At the a mean-field microkinetic model on r²SCAN+rVV10//rev-vdW-DF2 (worse than guessing on published processes) level, Ru-on-Ru(0001) thermal ALD with a Ru(Cp)2 pulse followed by HI and then H2 (doses: 10 Pa for 2 s then 100 Pa for 10 s then 100 Pa for 10 s, with 5 s purges) (remark: this model missed its lab check; the model has no sink for the precursor's carbon, so any that stays limits growth; self-limited growth, with solid C favoured) shows a net Ru GPC at 400 °C of 0.77 atoms/nm².